{"formula": "Al(CH3CH(CH2)CH3)3 adsorbed on Al/Cu-terminated θ-CuAl2(101)", "xc": "r²SCAN+rVV10//rev-vdW-DF2", "remark": "the same calculation in rev-vdW-DF2 missed its lab check; some starts fell apart, so it may be short-lived", "Ead (negative = bound) [eV]": -1.15, "formation energy referenced to solid Al and gas-phase CH4 and H2 [eV]": 7.62}
{"formula": "Mn substituting for Pt in free-standing monolayer 1T-PtSe2", "xc": "r²SCAN+rVV10", "remark": "such values missed their lab check", "acceptor level (-1/0) above Ev [eV]": 1.51, "acceptor level (-1/0) below Ec [eV]": 0.07, "(0/-1) charge transition level relative to the vacuum level [eV]": -4.44, "double acceptor level (-2/-1) above Ev [eV]": 2.34, "double acceptor level (-2/-1) below Ec [eV]": -0.77, "(-1/-2) charge transition level relative to the vacuum level [eV]": -3.61}
{"formula": "HfZrO4", "sg": "Pc", "case": "Al on Hf's site next to Y on Hf's site, polar orthorhombic phase, Hf and Zr in alternate (001) planes, charge -1, spin 1/2, about C1 symmetry, nucleus: Zr with 7 O at 2.06 to 2.33 Å, 3.62 Å from the atom with the most spin", "xc": "r²SCAN on HSE06 geometries", "remark": "this charge is never the stable one", "⁹¹Zr quadrupole coupling constant CQ [MHz]": -28.1, "atomic spin population (Voronoi partitioning) [electrons]": -0.001}
{"formula": "Ga vacancy (V_Ga) near the heterojunction of pseudomorphic In0.5Ga0.5As with InP(001)", "case": "5.2 Å into the In0.5Ga0.5As from interface 1, site bonded to 4 As", "xc": "HISS", "remark": "one site in one model; the defect moves or rebonds away from this site; not converged with the cell's size; the same calculation in HSE06 missed its lab check", "thermodynamic charge-state transition energy (+3/+1) from the valence band top of In0.5Ga0.5As [eV]": 0.01, "thermodynamic charge-state transition energy (+1/-3) from the valence band top of In0.5Ga0.5As [eV]": 0.71}
{"formula": "amorphous In-Zn oxide (In:Zn = 5:1)", "case": "In atom (bonded to 6 O; 2.67 Å from the defect) at an O vacancy holding two H (charge +2; as one H on metal and a hydroxyl; the missing O was bonded to 3 In; nearest metals In at 2.0 Å, In at 2.3 Å, In at 2.7 Å, Zn at 2.8 Å and In at 3.5 Å)", "xc": "r²SCAN", "remark": "such values missed their lab check, which had only other elements; a learned potential made the glass", "QCC C_Q for In-115 [MHz]": -274, "asymmetry parameter η of the electric field gradient tensor": 0.36}
{"formula": "amorphous In-Ga-Zn-O (In:Ga:Zn = 1:3:6)", "case": "O atom (neighbours Ga at 1.86 Å (which has 4 O), Zn at 1.99 Å (4 O), Zn at 2.02 Å (3 O), Zn at 2.03 Å (5 O); 2.54 Å from the defect) at an O vacancy holding one H (charge +1; as H on metal; the missing O was bonded to 1 In, 1 Ga and 2 Zn; nearest metals Zn at 1.9 Å, Zn at 2.0 Å, Ga at 2.4 Å, In at 2.4 Å and Zn at 2.9 Å)", "xc": "r²SCAN", "remark": "such values missed their lab check; a learned potential made the glass", "¹⁷O quadrupolar coupling constant C_Q [MHz]": -1.83, "asymmetry parameter η of the electric field gradient tensor": 0.87}
{"formula": "SiHCl3* → SiHCl2* + Cl* step on Si-terminated t-WSi2(112) at a CO precoverage of 9.6 nm⁻²", "case": "1.24 nm² surface supercell", "xc": "harmonic transition-state theory on rev-vdW-DF2", "remark": "this method missed its lab check on clean surfaces' barriers; the layer has a lower arrangement that the search missed; the surface itself rearranges; counts from the reactant's rearranged layer; the top may be too high, as its layer is in a higher form than the reactant's; the search may have missed a lower arrangement of the layer; may include a further rebuilding of the surface; the layer is metastable", "log₁₀ of the reaction probability per gas-surface collision at 300 °C, without blocking by the layer": -11.1}
{"formula": "WC", "sg": "P-6m2", "case": "WC-type structure, in shear on (11-22) along [-1-123], other stresses relaxed", "xc": "r²SCAN", "relative change in shear-plane spacing at 1.4% shear strain [%]": -0.1, "relative change in shear-plane spacing at 3.5% shear strain [%]": -0.2, "relative change in shear-plane spacing at 7% shear strain [%]": -0.2, "relative change in shear-plane spacing at 10.5% shear strain [%]": -0.1, "relative change in shear-plane spacing at 14% shear strain [%]": 0.3, "relative change in shear-plane spacing at 17.5% shear strain [%]": 1.0}
{"formula": "gaseous ScCl3(thf)", "case": "name: trichloro(tetrahydrofuran)scandium", "xc": "PBE0-D3(BJ)//ωB97X-D3(BJ)", "remark": "not checked against measurements", "vertical ionization potential [eV]": 10.23, "adiabatic ionisation potential (AIP) [eV]": 9.60, "adiabatic electron affinity EA_ad [eV]": 0.50, "first VDE of the corresponding monoanion [eV]": 1.29}
{"formula": "TiSi2(001) (Strukturbericht C54, clean surface)", "case": "surface Si atom (bonded to 4 Ti and Si, and to Ta of the adsorbate; 0.1 Å above the adsorbate-free surface's top heavy atom) beside intact adsorbed Ta(NtBu)(NEt2)3, at a coverage of 0.64/nm²", "xc": "r²SCAN+rVV10", "remark": "the thin slab distorts; the surface is metastable, as it has a lower form; partly dissociated, with a bond stretched by over 18%; at best metastable, as a reacted form is lower; a bond of the surface opens", "d_min(Si–Ti) [Å]": 2.56, "maximum Si–Ti bond length [Å]": 3.07, "d_Si-Si [Å]": 2.59, "interatomic distance of the Si-Ta bond (substrate to adsorbate) [Å]": 2.89}
{"formula": "reaction Rh(hfac)(CO)2(g) + 5/3 O3(g) → Rh(s) + 5/2 CF2O(g) + 2 CO2(g) + 5/2 CO(g) + HF(g)", "case": "hfac: hexafluoroacetylacetonate", "xc": "ωB97M-V with measured sublimation enthalpies", "remark": "this method missed its lab check", "ΔH(298 K) of reaction [eV]": -13.41}
{"formula": "H/Ge(110) at a coverage of one H on every top-layer Ge atom", "case": "etch step (*Ge)(*GeH)GeCl2 + HCl(g) → (*Ge)GeCl3 + *GeH2 (HCl breaking the Ge-Ge chain bond; once the site has reacted with 1 HCl), 1.36 nm² supercell", "xc": "r²SCAN+rVV10", "remark": "other bonds change too; the saddle covers only a later part of the step", "outward dipole moment of the cell at the TS relative to the unreacted surface [e Å]": -0.55, "transition-state Hirshfeld charge of the reacting chlorine atom [e]": -0.01, "transition-state Hirshfeld charge of the reacting hydrogen atom [e]": 0.03}
{"formula": "clean w-ZnO(10-10)", "case": "ligand transfer O* + SiF4 → O-SiF3* + F*, which hands F to a top Zn atom (originally bonded to 3 O), surface unit cell of 1.34 nm²", "xc": "ωB97M-V//r²SCAN+rVV10", "remark": "not checked against measurements; a higher saddle may lie on the way; the saddle covers only a later part of the step", "reaction barrier with respect to the adsorbed reactant [eV]": 0.47, "relative energy of the transition state, with the separated reactants as zero [eV]": -1.52}
{"formula": "alpha-Al2O3", "case": "defect pair of Hf substituting for Al and C substituting for Al, charge +1, spin 1/2, about C3 symmetry, nucleus: Al with 6 O at 1.82 to 2.14 Å, 3.19 Å from the atom with the most spin, mean of 3 alike", "xc": "r²SCAN on HSE06 geometries", "remark": "this charge is never the stable one; the isotropic part lacks core polarization", "isotropic ²⁷Al HFCC [MHz]": 13.1, "²⁷Al anisotropic hyperfine constant b (A∥ = a + 2b) [MHz]": 1.38}
{"formula": "amorphous Al2O3 on an amorphous InGaZnO4 substrate", "case": "O atom (bonded to 1 Al at 1.76 Å and 2 In at 2.05 to 2.16 Å; 4.2 Å from the defect's centre; 2.0 Å into the amorphous InGaZnO4 from the interface) at an O vacancy with added 2 Cl (charge 0; 0.9 Å into the amorphous InGaZnO4 from the interface) in a stack", "xc": "r²SCAN ΔSCF on HSE06 geometries", "remark": "atoms' shifts narrowly missed their lab check; one small model of the interface; includes a wider rearrangement of the stack", "O 1s binding energy shift relative to the average inside the defect-free amorphous InGaZnO4 [eV]": -0.61}
{"formula": "amorphous In-Ga-Zn-O (In:Ga:Zn = 3:2:1)", "case": "O atom (bonded to 2 In and 1 Ga; 3.38 Å from the defect) at an O vacancy (charge 0; the missing O was bonded to 3 In; nearest metals In at 1.7 Å, In at 2.0 Å, In at 2.3 Å, Ga at 3.0 Å and Ga at 3.5 Å)", "xc": "HSE06 on r²SCAN geometries", "remark": "such values missed their lab check; a learned potential made the glass", "¹⁷O quadrupolar coupling constant C_Q [MHz]": 5.71}
{"formula": "AlH2 adsorbed on Al/Cu-terminated η2-CuAl(001) (axes b < c < a)", "xc": "optB88-vdW//rev-vdW-DF2", "remark": "the same calculation in rev-vdW-DF2 missed its lab check", "formation energy referenced to solid aluminum and H2 gas [eV]": -0.62}
{"formula": "amorphous In-Ga oxide (In:Ga = 1:1)", "case": "In atom (bonded to 5 O; 3.45 Å from the defect) at an O vacancy with one H 2.1 Å away (charge -1; as H on metal; the missing O was bonded to 1 In and 2 Ga; the metals nearest to the vacant site are Ga at 1.4 Å, In at 1.7 Å, Ga at 2.5 Å, Ga at 3.4 Å and Ga at 3.4 Å)", "xc": "HSE06 on r²SCAN geometries", "remark": "such values missed their lab check, which had only other elements; a learned potential made the glass; the structure isn't a minimum in HSE06; metals trap two of the electrons, and in HSE06 such forms are almost never as stable as charge +1", "QCC C_Q for In-115 [MHz]": -243}
{"formula": "clean NiAl(110) surface", "case": "Cl atom (bonded to W) of intact adsorbed WOCl4, at a coverage of 1.08/nm²", "xc": "RPBE ΔSCF on r²SCAN+rVV10 geometries", "remark": "not checked against measurements; partly dissociated, with a bond stretched by over 18%; a charge-transfer final state, so the main line may lie higher", "Cl 2p3/2 BE shift (after adding the work function of the surface without adsorbates, reference: Cl attached to W in WOCl4 vapor) [eV]": -3.38}
{"formula": "amorphous In-Ga-Zn-O (In:Ga:Zn = 2:3:1)", "case": "Ga atom (with a share of the trapped electrons; neighbours O at 1.85, 1.87 and 2.06 Å; nearest metal Ga at 2.47 Å; 1.79 Å from the defect) at an O vacancy holding one H (charge -1; as H on metal; the missing O was bonded to 1 In, 2 Ga and 1 Zn; nearest metals Ga at 1.6 Å, Ga at 1.8 Å, Zn at 2.5 Å, In at 2.8 Å and Ga at 3.3 Å)", "xc": "HSE06 ΔSCF on r²SCAN geometries", "remark": "not checked against measurements; a learned potential made the glass; metals trap two of the electrons, and in HSE06 such forms are almost never as stable as charge +1; without the cell's charged background, about 0.2 eV higher per unit of positive charge", "gallium 2p core-level binding energy minus its mean value in the film without defects [eV]": -0.40}
{"formula": "amorphous In-Ga-Zn-O (In:Ga:Zn = 5:1:3)", "case": "hydroxyl's O at interstitial H (charge +1)", "xc": "r²SCAN with half a core hole", "remark": "such values missed their lab check; a learned potential made the glass; some sites aren't minima in HSE06; some sites include a lasting rearrangement of the glass", "25-site mean of the normalised first moment M1/M0 of the O K-edge XAS (528–548 eV integration window, 1 eV broadening, calibrated against the measured ZnO peak) [eV]": 539.95, "centre of gravity of the oxygen K-edge X-ray absorption from 528 to 548 eV, with 1 eV broadening and the energy scale set by the measured ZnO peak, smallest of 25 site values [eV]": 539.35, "highest O K-edge XAS centroid among 25 sites (528–548 eV window, 1 eV broadening, aligned to the experimental peak of ZnO) [eV]": 540.25, "O K-edge NEXAFS centroid variability between sites (1 SD, n = 25) [eV]": 0.24, "mean O K-edge absorption centroid energy of the 8 O atoms bonded to 2 In and 1 Zn (window 528–548 eV, broadening 1 eV, energy scale calibrated to the measured peak of ZnO) [eV]": 539.82, "centre of gravity of the oxygen K-edge absorption spectrum over 528–548 eV, with 1 eV broadening and calibration to the measured peak of ZnO, averaged across the 7 sites with 3 In as bonded neighbours [eV]": 539.95}
{"formula": "Pt(CH2CHCH2)2 + N2O → PtO(CH2CHCH2)2 + N2 (O transfer, gas phase)", "xc": "PBE0-D3(BJ)//ωB97X-D3(BJ)", "remark": "the same calculation in ωB97M-V missed its lab check on transition metals' reaction enthalpies; a species has a lower, rearranged form", "H(products) − H(reactants) at 298 K [kJ mol⁻¹]": 34.7}
{"formula": "AlN:Be,Zr (4.17 and 4.17 cat%, respectively), layered hexagonal structure with the layers fixed flat", "case": "fully relaxed, single Al44Be2Zr2N48 SQS", "xc": "r²SCAN+rVV10", "remark": "the same calculation in HSE06 missed its lab check", "theoretical energy gap (counting any defect levels) [eV]": 3.10}
{"formula": "amorphous In-Ga-Zn-O (In:Ga:Zn = 2:1:1)", "case": "Ga atom (bonded to 4 O; 3.38 Å from the defect) at interstitial H (charge -1; as a hydroxyl; nearest metals Zn at 2.6 Å, Ga at 2.7 Å, In at 2.7 Å, In at 2.7 Å and Zn at 3.1 Å)", "xc": "HSE06 on r²SCAN geometries", "remark": "such values missed their lab check; a learned potential made the glass; it may ionize in a larger cell; metals trap two of the electrons, and in HSE06 such forms are almost never as stable as charge +1", "C_Q(⁷¹Ga) [MHz]": -26.1}
{"formula": "cubic AlAs", "sg": "F-43m", "case": "under negative hydrostatic pressure", "xc": "r²SCAN", "elastic strain energy per atom at an average linear strain of 12% [meV/atom]": 482.0, "elastic strain energy per atom at an average linear strain of 14% [meV/atom]": 616.9, "elastic strain energy per atom at an average linear strain of 16% [meV/atom]": 758.1, "elastic strain energy per atom at an average linear strain of 18% [meV/atom]": 903.5, "elastic strain energy per atom at an average linear strain of 20% [meV/atom]": 1051.1}
{"formula": "freestanding (11-20)-oriented film of wurtzite GaN (P63mc, 10 cation layers thick)", "case": "H2O coverage of 3 per 29 Å² on each side", "xc": "r²SCAN+rVV10", "remark": "not checked against measurements", "average M–NH2 bond length for surface NH2 coordinated to 1 cation [Å]": 1.87, "average Bader charge on surface NH2 species coordinated to 1 metal atom [e]": -0.53, "average M–NH3 bond length for surface NH3 coordinated to 1 cation [Å]": 2.01, "average Bader charge on surface NH3 species coordinated to 1 metal atom [e]": 0.12, "mean bond length of surface oxygen with 2 cation neighbours [Å]": 1.82, "avg. Bader charge of surface O (CN = 2) [e]": -1.29}
{"formula": "orthorhombic Sb2Se3", "sg": "Pnma", "case": "Pt on Sb's site, on the 4c site with 6 Se neighbours at a mean 2.95 Å", "xc": "r²SCAN+rVV10", "minimum Pt–Se interatomic distance in charge state -3 [Å]": 2.44, "Pt dopant offset from the lattice site at q = -3 [Å]": 1.80}
{"formula": "gaseous CH3C(CH3)NCHCH2", "case": "10 Pa mixed with 100 Pa of N2", "xc": "unimolecular rate theory on PBE0-D3(BJ)", "remark": "the same calculation in ωB97M-V missed its lab check on main-group rates; faster routes may be missing", "decadic logarithm of the maximum total rate coefficient for single-step unimolecular decomposition in s⁻¹ at 100 °C": -31.1, "decadic logarithm of the maximum total rate coefficient for single-step unimolecular decomposition in s⁻¹ at 200 °C": -20.5, "decadic logarithm of the maximum total rate coefficient for single-step unimolecular decomposition in s⁻¹ at 300 °C": -13.6, "decadic logarithm of the maximum total rate coefficient for single-step unimolecular decomposition in s⁻¹ at 400 °C": -8.6, "temperature at which the upper bound on the total single-step unimolecular decomposition rate constant reaches 0.01 s⁻¹ [°C]": 605}
{"formula": "BH3* + Br* -> BH2* + HBr* on W (110)", "xc": "rev-vdW-DF2", "remark": "this method missed its lab check; a lower path, on which other bonds change too, may exist", "activation barrier from reactants adsorbed at infinite separation [eV]": 2.72}
{"formula": "short-circuited Ru(0001)/Hf0.5Zr0.5O2(111)/Ru(0001) capacitor with a polar Pca2_1 film", "case": "6 cation planes thick, ordered alloy, hcp Ru strained to fit the film, abrupt single-domain model, polarization counted from cubic fluorite, with In in place of all the outermost cations and 1/2 O removed for each outermost cation at its top interface, polarized away from the top interface", "xc": "LDA on r²SCAN+rVV10 geometries", "remark": "the same calculation in HSE06 missed its lab check", "electron SBH at the interface on the tail side of the polarization vector [eV]": 2.33, "electron injection barrier at the electrode to which the polarization points [eV]": 1.67, "Φp (P pointing away from the interface) [eV]": 1.59, "Schottky barrier for holes ΦBp (P toward the contact) [eV]": 2.25}
{"formula": "TiO2 in the rutile structure with Ti partially replaced by La and P (1 and 1, respectively, in 16 formula units)", "case": "lowest-energy configuration found, relaxed to zero stress, space group P1, parent rutile axes with a ≤ b", "xc": "r²SCAN+rVV10", "remark": "not checked against measurements; the rutile cell is partly reconstructed; the rutile cell can't hold a distortion that may lower it", "cell parameter a [Å]": 4.620, "unit-cell dimension b [Å]": 4.686, "unit-cell edge length c [Å]": 3.008, "Vf.u. [Å^3]": 32.55, "largest absolute difference between a cell angle and 90° [°]": 1.2}
{"formula": "a-Y2O3", "case": "one Ar atom, at one cell's bottleneck, in a ring of 5 Y and 5 O atoms, centred 1.91 Å from the nearest atom of the undisturbed glass, closest contact Ar to O 2.38 Å", "xc": "r²SCAN on r²SCAN+rVV10 geometries", "remark": "not checked against measurements; a learned potential made the glass; bonds of the glass change", "activation energy for permeation, from the gas phase to the top of the easiest path through the glass [eV]": 3.29, "bottleneck energy of the easiest diffusion path through the glass, relative to the most stable site [eV]": 2.62}